First-principles data

Calculations on the (010) surface of Sc2Te3 in P21/m (4.1 Å film) with HSE12s yield a calculated smallest direct gap of 2.096 eV.